formula  space group  case  functional  specific surface energy [J m-2]
Sc₅C(100) slab  No. 12  -  r²SCAN  1.25
perovskite CdHfO₃(121) slab  -  -  r²SCAN  1.39
BiCu₈Mg₄Ge₄Te₁₅(301̄) slab  No. 8  -  r²SCAN  0.38
MnPtBe2  Fm-3m  (110) surface  r²SCAN  1.97
ScGeSi  Cmcm  (111) surface  r²SCAN  1.04
Y2Ir5B4  Fmmm  (010) surface  r²SCAN  2.03
Zn5TeSe4  I-4m2  (118) surface  r2SCAN+rVV10  0.63
Sc5Si6  Cmmm  (131) surface  r²SCAN  1.17
CsC₂N₅(101̄) slab  No. 15  -  r²SCAN  0.08
Ag3SnTe3  P21/c  (001) surface  r2SCAN+rVV10  0.18
SrCdAl₃(112) slab  No. 119  -  r²SCAN  0.90
Pr₂NdSi₂(110) slab  No. 127  -  r²SCAN  1.10
Sr3Rh2Sb3  Cmcm  (010) surface  r2SCAN+rVV10  0.60
loellingite FeAs₂(001) slab  -  no spin  r²SCAN  1.58
LiCu₁₅Cd₈Si₈Se₂₄S₈(011) slab  No. 1  -  r²SCAN  0.45
KCaNb₂O₆(130) slab  No. 65  -  r2SCAN+rVV10  1.33